Computed values

Q: What does GGA-PBEsol give for interfacial Au at coincident Ru(0001)/low-quartz SiO2(0001) (O-terminated) (one solute atom per 0.82 nm², matched at 13:4 surface cells, rotated by 13.9°, SiO2 strained by -0.9% and -0.9%) (remark: the same calculation in r2SCAN missed its lab check; an idealized interface, with no sites tried inside the SiO2; the fracture surfaces are metastable; the bare oxygen-rich face may have a lower form)?
A: The Δ(2γ_int) per solute atom in the Rice-Wang model, solute on the Ru fracture surface (negative = embrittling) is -0.63 eV.

Task: estimate the r2SCAN + harmonic transition-state theory result for a regular Si-O bond near the interface of SiO2 on the polar faces of 4H-SiC (model 3) (0.2 Å into the amorphous SiO2 from interface 1, the Si face, (0001), of 4H-SiC against SiO2, total charge 0, reaction: Si-O + HF → Si-F + H-O) (remark: one path at one site in one model; only H's modes are counted, with one too many at the saddle; no tunnelling; not checked against measurements).
Answer: forward kinetic isotope effect, kH/kD, at 125 °C 0.9, forward kinetic isotope effect, kH/kD, at 400 °C 0.9, ratio of reverse rate constants for H and D, kr(H)/kr(D), at 125 °C 1.0 and ratio of reverse rate constants for H and D, kr(H)/kr(D), at 400 °C 1.0

Q: What does r2SCAN on HSE06 geometries give for Be incorporated on the B sublattice neighboring C incorporated on the N sublattice (BeB–CN) in h-boron nitride (at the measured lattice, charge +1, spin 1/2, about Cs symmetry, nucleus: B with 2 N at 1.43 to 1.44 Å and 1 C at 1.53 Å, 2.94 Å from the atom with the most spin, mean of 2 alike) (remark: in a test radical the isotropic part was over 25% off the all-electron value)?
A: The ¹¹B isotropic HFCC is 11.7 MHz and the ¹¹B anisotropic hyperfine constant b (A∥ = a + 2b) is -1.77 MHz.

Task: estimate the RPBE//rev-vdW-DF2 result for the splitting of surface-bound SiH3F into surface-bound SiH3 and one fluorine adatom on the nickel/silicon-terminated (010) face of NiSi (b the shortest axis, c the longest) (remark: not checked against measurements; a pose with a barely broken bond is lower).
Answer: reaction energy at infinite separation of the adsorbed species -0.43 eV

Task: estimate the HSE result for Ga incorporated on the Al sublattice neighboring Li incorporated on the Al sublattice (GaAl–LiAl) in w-aluminum nitride (charge +1, spin 3/2, about Cs symmetry, nucleus: N with 3 Al at 1.87 Å and 1 Li at 2.01 Å, 3.28 Å from the atom with the most spin).
Answer: ¹⁴N isotropic hyperfine coupling constant 5.51 MHz, axial part b of the ¹⁴N hyperfine interaction (A∥ = a_iso + 2b) 3.58 MHz, ¹⁴N quadrupole coupling constant e²qQ/h 1.40 MHz, ηQ 0.01, site spin magnetisation (Voronoi-cell integration) 0.259 electrons and local s-channel spin population (PAW-sphere projection) 0.009 electrons

Task: estimate the r2SCAN+rVV10 result for the etch step (*O)2(*SiCl)SiCl → the surface without it + SiCl2(g) (SiCl2 leaving, with its neighbour's Cl; O inserted in two of its back bonds) on silicon (100) surface in the 2×1 reconstruction with one chlorine atom at each end of every dimer (1.18 nm² cell) (remark: this method missed its lab check on barriers; a spin crossing wasn't calculated; for the first to leave a perfect terrace; other bonds change too; the products lie above the transition state; the saddle covers only part of the step).
Answer: ΔE_overall (maximum of later-state minus earlier-state energy, incl. desorption) 3.62 eV

Task: estimate the HSE result for B on Ge's site in alpha-quartz GeO2 (space group P3121) (net spin 2 μB at charge +1 and 1 μB at charge 0, in a metastable form at charge 0) (remark: the same atoms are lower as another defect; such energies were too low in their lab check).
Answer: vertical emission energy for radiative capture of an electron by the defect in charge state +1 3.80 eV and vertical excitation energy from the VBM to the defect level, initial charge state +1 1.78 eV

Task: estimate the ωB97M-V/SMD//B3LYP-D4 result for the first transition state in the aqueous cleavage of the Si-N bond of Si(OH)3-NHSiH3 (a cluster model of silicon nitride) by water (2 further explicit waters, in pure water, associative path; at this point: Si-O forms and 2 H transfers).
Answer: Wiberg bond order (WBO) of the silicon–nitrogen bond to the leaving group 0.43, IAO charge on the central Si atom 1.84 e, intrinsic atomic orbital (IAO) charge of the departing nitrogen -0.93 e and WBI of the forming Si–O bond 0.40

Q: What does r²SCAN give for an O-vacancy complex with 2 N in place of 2 neighboring O, near the interface between amorphous HfO2 and the amorphous In2O3 beneath it (0.0 Å into the amorphous HfO2 from interface 1) (remark: one site in one model; a lower state of another sort isn't counted; a lower structure may be missing; involves a charge at which two N have bonded as N2 or its anion; the defect moves or rebonds away from this site; an unsure charge correction; its depth differs with its charge; not checked against measurements)?
A: The reaction energy for passivation with N2 and O2 molecules as sources and sinks of atoms (negative if exothermic), EF at mid-gap of amorphous In2O3 is 5.25 eV.

Q: What does r2SCAN on r2SCAN+rVV10 geometries give for a C atom (in C8H17CoN2; bonded to 2 N and C) of the adsorbed product of the step O-H* + Co(iPr-amd)2 → O-Co(iPr-amd)* + HiPr-amd (iPr-amd = N,N'-diisopropylacetamidinato) on hydroxylated α-cristobalite SiO2(101) (single silanols, 4.9 OH/nm²) (coverage 0.61 per nm²) (remark: the product may have lower forms; less sure, as electrons probably drifted into a level that the hole pulls down)?
A: The C Bader charge (core-hole state, incl. hole charge) is -0.20 e and the Bader electrons gained by the adsorbate upon core-hole creation (overestimates the charge transfer) is 0.17.

Task: estimate the HSE result for F on O's site next to interstitial F in monoclinic ZrO2 (space group P21/c) (charge -1, spin 1/2, on the O site with 3 Zr at a mean 2.09 Å, about C1 symmetry, nucleus: Zr with 6 O at 2.13 to 2.30 Å and 2 F at 2.31 to 2.52 Å, with the most spin) (remark: hardly checked against measurements for such a metal; much of the isotropic part may be the PAW potential's error; the isotropic part is numerically unsure by about 3 MHz; the orbital term is left out, and may be large; the isotropic part lacks core polarization).
Answer: A(⁹¹Zr) principal value (smallest in magnitude) 69.1 MHz, intermediate-magnitude principal value of the ⁹¹Zr hyperfine tensor 104 MHz and A(⁹¹Zr) principal value (largest in magnitude) 127 MHz

Task: estimate the r²SCAN result for one sulfur atom introduced into the amorphous TaN structure (in one cell, at the most stable site, with nearby atoms Ta 2.37, Ta 2.43, Ta 2.46, Ta 2.67 Å away) (remark: a most stable site has a host atom moved to another place, and a lower one may have been missed; a learned potential made the glass).
Answer: partial charge on sulfur from Bader analysis -1.15 e, est. partial vol. of S 7.2 Å3 and largest single-atom displacement in the host matrix (species: N) 2.35 Å